Calculated properties

Task: estimate the HSE06-D3//r2SCAN+rVV10 result for Sn(NMe2)4 adsorbed on GaN(0001), with OH on three in four of the top Ga atoms and H2O on the rest (molecularly adsorbed at 0.95 per nm²) (remark: not checked against measurements; the slab has an unscreened polarization field; the surface is metastable, as it has a lower form).
Answer: adsorption energy, defined as E(adsorbate/surface) − E(surface) − E(free adsorbate) -0.98 eV